Calculated properties

lutetium rhodium boride (Lu₂Rh₉B₆) (space group P6/mmm, #191)
functional: r²SCAN
shear modulus G: 110 GPa
elastic modulus: 283 GPa

cerium tetraboride (space group P4/mbm, #127)
functional: r²SCAN
shear modulus G: 176 GPa
elastic modulus: 398 GPa

copper palladium oxide (Cu₂₃PdO₂₄) (space group P1̄, #2)
functional: r2SCAN+U
shear modulus G: 29 GPa
elastic modulus: 81 GPa

InGa7O12 (space group P-1)
functional: r²SCAN
shear modulus G: 75 GPa
elastic modulus: 196 GPa

thulium palladium antimonide (Tm₃Pd₈Sb₄) (space group Fm3̄m, #225)
functional: PBEsol
shear modulus G: 33 GPa
elastic modulus: 92 GPa

SrSb2 (space group P21/m)
functional: r2SCAN+rVV10
shear modulus G: 21 GPa
elastic modulus: 53 GPa

Sr3Ga2As4 (space group C2/c)
functional: LDA
shear modulus G: 29 GPa
elastic modulus: 72 GPa

titanium gallium nitride (Ti₃GaN) (space group Cmcm, #63)
functional: r²SCAN
shear modulus G: 114 GPa
elastic modulus: 279 GPa

TmSb (space group Fm-3m)
functional: r²SCAN
shear modulus G: 44 GPa
elastic modulus: 108 GPa

ordered Na₀.₇₅Li₀.₂₅ (space group Immm, #71)
functional: r²SCAN
shear modulus G: 3 GPa
elastic modulus: 9 GPa

yttrium silver tungsten oxide (YAgW₂O₈) (space group C2/m, #12)
functional: r2SCAN+rVV10
shear modulus G: 45 GPa
elastic modulus: 120 GPa

scandium gallium sulfide (Sc₆GaS₄) (space group Cmcm, #63)
functional: r2SCAN+rVV10
shear modulus G: 52 GPa
elastic modulus: 133 GPa

CdAlSbSe (space group Pca2₁, #29)
functional: r2SCAN+rVV10
shear modulus G: 22 GPa
elastic modulus: 58 GPa

CeB₂C (space group R3̄m, #166)
functional: r²SCAN
shear modulus G: 125 GPa
elastic modulus: 296 GPa

CaAuCd (space group Pnma)
functional: r²SCAN
shear modulus G: 23 GPa
elastic modulus: 60 GPa

intermetallic Y₆MnBi₂ (space group P6̄2m, #189)
functional: r²SCAN
shear modulus G: 34 GPa
elastic modulus: 85 GPa

indium bismuth phosphide (In₂BiP) (space group I4̄2d, #122)
functional: r2SCAN+rVV10
shear modulus G: 24 GPa
elastic modulus: 62 GPa

mercury cadmium gallium telluride (Hg₄CdGa₂Te₈) (space group I4̄m2, #119)
functional: r2SCAN+rVV10
shear modulus G: 15 GPa
elastic modulus: 39 GPa

indium tin oxide (In₄Sn₃O₁₂) (space group P1̄, #2)
functional: r2SCAN+rVV10
shear modulus G: 70 GPa
elastic modulus: 188 GPa

strontium tungsten nitride (SrWN₃) (space group P1, #1)
functional: r²SCAN
shear modulus G: 60 GPa
elastic modulus: 154 GPa

tantalum tungsten boride (TaW₂B₄) (space group Immm, #71)
functional: r²SCAN
shear modulus G: 219 GPa
elastic modulus: 543 GPa

Ga7Ti8RuF48 (space group P-1)
functional: r2SCAN+U
shear modulus G: 31 GPa
elastic modulus: 68 GPa

Ti6Al7 (space group R-3m)
functional: r²SCAN
shear modulus G: 97 GPa
elastic modulus: 227 GPa

Sr8Bi5I (space group I-4)
functional: r2SCAN+rVV10
shear modulus G: 19 GPa
elastic modulus: 48 GPa